r2SCAN+rVV10 run on Fe2Ir (C2/m), (001) surface, 17.5 Å film finished: total magnetic moment per atom = 2.25 Bohr magnetons per atom